Computed values

[InBr₂(H₂O)₄]+ in aqueous media (oct., spin mult. 1) was studied in ωB97M-V/SMD//B3LYP-D4 with 12 explicit outer waters, where its total intrinsic atomic orbital charge on the outer waters equals 0.57 e.
WF₆* + Si(CH₃)₃* → WF₅* + SiF(CH₃)₃* on W(110) was studied in RPBE//rev-vdW-DF2 (remark: this method puts whole depositions too far uphill; an adsorbed state has a lower form, perhaps behind a barrier), where its reaction energy (each species adsorbed separately) equals -1.55 eV.
the Ti(OH)₃-NHTi(OH)₃ + H₂PO₄⁻ reaction in water (Ti–N cleavage, cluster model of an oxidized Ti nitride surface) (3 additional explicit water molecules, 1 M etchant, pathway in which the metal first binds the incoming group) was studied in LC-ωPBE-D3(BJ)/SMD//B3LYP-D4 (remark: this method missed its lab check; includes the metal's uptake of water; the metal may hold too few waters; forms with a further bridge, which can be much lower, were left out), where its Gibbs energy of the product complex relative to the separated reactants (25 °C) equals -109.9 kJ/mol.
The Ni_Mo + C_i defect complex in cubic Mo (Im-3m, no. 229) (1.96 Å pair in a 108-site cell, 4 host atoms common to both first shells, C–Mo coordination number 4) was studied in DFT-r2SCAN, where its shortest C-Mo distance equals 1.94 Å.
Within LAK on r2SCAN geometries, an O atom (bonded to 3 Ga; 2.69 Å from the defect) at interstitial H (charge -1; as a hydroxyl; nearest metals Ga at 2.2 Å, Ga at 2.3 Å, Ga at 2.3 Å, Ga at 2.6 Å and Ga at 2.7 Å) in a-In-Ga-O (cation ratio In:Ga = 1:5) (remark: such values missed their lab check; a learned potential made the glass; metals trap two of the electrons, and in HSE06 such forms are almost never as stable as charge +1; includes a lasting rearrangement of the glass) is found to have a quadrupole coupling C_Q of ¹⁷O of 5.65 MHz.
an O dangling bond (backed by two Al) with added H near the interface of amorphous Al2O3 on monolayer WSe2 (1.5 Å into the amorphous Al2O3 from interface 1) was studied in HISS (remark: one site in one model; includes a wider rearrangement of the stack; a lower structure may be missing; not checked against measurements), where its binding energy (positive if bound) relative to a free H atom (charge 0 before and after) equals 5.39 eV.
A Ga atom (neighbours O at 1.81, 1.86 and 1.93 Å; H at 1.58 Å; nearest metal Ga at 3.18 Å; 1.58 Å from the defect) at an O vacancy holding one H (charge -1; as H on metal; the missing O was bonded to 2 In and 1 Ga; nearest metals Ga at 1.6 Å, In at 2.4 Å, In at 2.5 Å, Ga at 3.2 Å and Ga at 3.4 Å) in a-In-Ga-O (cation ratio In:Ga = 1:2) was studied in r2SCAN ΔSCF (remark: not checked against measurements; a learned potential made the glass; metals trap two of the electrons, and in HSE06 such forms are almost never as stable as charge +1; includes a lasting rearrangement of the glass; without the cell's charged background, about 0.2 eV higher per unit of positive charge), where its core-level Ga 2p binding-energy shift (relative to its element's mean in the defect-free film) equals 0.13 eV.
an Ga atom occupying an Ni site in amorphous Ni₅₀Ta₅₀ (averaged over sites) was studied in PBEsol on r2SCAN geometries (remark: not checked against measurements; a learned potential made the glass; only 2 sites gave a value), where its substitution energy (against bulk Ga and bulk Ni) equals 0.03 eV.
gaseous Fe(CO)4(NMe3) (name: tetracarbonyl(trimethylamine)iron) was studied in binary-encounter-Bethe (BEB) theory on G0W0 levels//ωB97X-D3(BJ) (remark: not checked against measurements), where its total electron-impact ionization cross section at 50 eV equals 24.5 Å², its total electron-impact ionization cross section at 70 eV equals 27.1 Å², its total electron-impact ionization cross section at 100 eV equals 27.5 Å², its total electron-impact ionization cross section at 200 eV equals 23.3 Å², its total electron-impact ionization cross section at 500 eV equals 14.6 Å² and its total electron-impact ionization cross section at 1000 eV equals 9.06 Å².
Within DFT-r2SCAN, an O atom (bonded to 2 In and 1 Ga; 2.74 Å from the defect) at interstitial H (charge +1; as a hydroxyl; nearest metals Ga at 2.4 Å, Ga at 2.4 Å, In at 2.8 Å, In at 2.9 Å and Ga at 3.0 Å) in amorphous In-Ga oxide (In:Ga = 1:1) (remark: such values missed their lab check; a learned potential made the glass; includes a lasting rearrangement of the glass) is found to have a quadrupole coupling C_Q of ¹⁷O of 6.36 MHz and a field-gradient asymmetry η of 0.31.
dmap release from adsorbed SiIOCH(CH₂N(CH₃)₂)(CH₃) to give adsorbed dmap and adsorbed SiI on Ni/Si-terminated NiSi(010) (axes b < a < c) (dmap: 1-dimethylamino-2-propoxide) was studied in rev-vdW-DF2 (remark: not checked against measurements), where its reaction energy (each species adsorbed separately) equals -0.30 eV.
A PKA on the Hf sublattice of HfO₂ (monoclinic baddeleyite, a < b < c, β = 99°, 7-fold coordinated by O, 192-atom cell at 0 K, recoil about 3° off [-100] and 46° from the nearest bond direction, path passing 0.9 Å from the O atom 3.4 Å ahead, single trajectory at 46.9 eV recoil energy) was studied in HSE06 on r2SCAN geometries (remark: not checked against measurements), where its energy stored in the relaxed damage equals 12.08 eV.
Within r2SCAN+rVV10 on rev-vdW-DF2 geometries, an ordered monolayer of the thiol C4H10S (R-SH → RS* + H*, R = butyl, H* on a surface anion) on bare RuO2(110) (2.55 molecules per nm², 1 per cell) (remark: this kind of calculation missed its lab check; r2SCAN+rVV10's magnetism here may be an artefact; such changes were mostly too negative; without spin, though the layer may be magnetic) is found to have a change in work function on coating of -0.85 eV.
the tin silicate model compound SiF₃-OSn(OH)₃ undergoing Si–O cleavage by HF in aqueous medium (associative attack at 1 molar etchant, with 3 more water molecules included explicitly) was studied in ωB97M-V/SMD//B3LYP-D4 (remark: this method missed its lab check; includes the metal's uptake of water; the metal may hold too few waters; forms with a further bridge, which can be much lower, were left out), where its electronic energy of the third intermediate relative to the separated reactants (adduct) equals -142.9 kJ/mol, its electronic energy of the fourth transition state relative to the separated reactants (Si-O breaks and H transfer) equals -111.1 kJ/mol and its electronic energy of the product complex relative to the separated reactants equals -127.1 kJ/mol.
An O atom (bonded to 1 Ga and 3 Zn; 3.40 Å from the defect) at interstitial H (charge -1; as H on metal; nearest metals Zn at 1.7 Å, Ga at 1.7 Å, Ga at 2.8 Å, Ga at 3.0 Å and Ga at 3.4 Å) in a-Ga-Zn-O (cation ratio Ga:Zn = 2:1) was studied in LAK on r2SCAN geometries (remark: such values missed their lab check; a learned potential made the glass; usually not the lowest form at this charge), where its quadrupole coupling C_Q of ¹⁷O equals 2.17 MHz.
A Ga atom (neighbours O at 1.92, 1.96 and 1.99 Å; H at 1.61 and 1.87 Å; nearest metal Ga at 3.02 Å; 1.61 Å from the defect) at an O vacancy holding two H (charge 0; as two H on metals; the missing O was bonded to 2 Ga and 1 Zn; nearest metals Ga at 1.7 Å, Ga at 1.9 Å, Zn at 2.0 Å, Ga at 3.0 Å and Ga at 3.2 Å) in amorphous Ga-Zn oxide (Ga:Zn = 5:1) was studied in LAK ΔSCF on r2SCAN geometries (remark: not checked against measurements; a learned potential made the glass), where its core-level Ga 2p binding-energy shift (relative to its element's mean in the defect-free film) equals 0.10 eV.